Computed values

Within AM05, Fr2KScBr2Cl4 [I4/mmm] (remark: doubtful) is found to have an average electron effective mass of 2.60 m_e.

Mg4ZnS5 [R3m] was studied in optB88-vdW, where its average electron effective mass equals 0.24 m_e.